Task: estimate the DFT (r2SCAN) result for Cs3InTa2F14 (space group P21/m).
Answer: formation energy per atom -3.31 eV atom⁻¹

Task: estimate the DFT (r2SCAN) result for Al7Ta16NbO48 (space group Fmmm).
Answer: formation energy per atom -3.02 eV atom⁻¹

Q: What does DFT (r2SCAN) give for GaSi3C3N (space group R3m)?
A: The formation energy per atom is -0.39 eV atom⁻¹.

Q: What does DFT (r2SCAN) give for Fe5Co2Pd5 (space group P4/mmm)?
A: The formation energy per atom is -0.14 eV atom⁻¹.

Task: estimate the DFT (r2SCAN) result for Fe2RuAl2Si3 (space group P-1).
Answer: formation energy per atom -0.39 eV atom⁻¹

Task: estimate the DFT (r2SCAN) result for Ti47VGe47Si (space group Pm).
Answer: formation energy per atom -0.62 eV atom⁻¹

Q: What does HSEsol give for Cd9Zn2InPTe11 (space group P3m1)?
A: The formation energy per atom is -0.50 eV atom⁻¹.

Task: estimate the DFT (r2SCAN) result for Sc4Ir7As6 (space group Im-3m).
Answer: formation energy per atom -0.84 eV atom⁻¹

Q: What does r2SCAN+rVV10 give for SbOF3 (space group P21/m)?
A: The formation energy per atom is -2.17 eV atom⁻¹.

Task: estimate the r2SCAN+U result for TiO2 (space group C2/m).
Answer: formation energy per atom -3.28 eV atom⁻¹
In the lab, TiO2 (phase not stated) shows a formation enthalpy of -939.7 kJ/mol (298.15 K).

Task: estimate the DFT (r2SCAN) result for TlTiTe2 (space group P-3m1).
Answer: formation energy per atom -0.67 eV atom⁻¹

Task: estimate the DFT (r2SCAN) result for Nd2Ni2In (space group P4/mbm).
Answer: formation energy per atom -0.44 eV atom⁻¹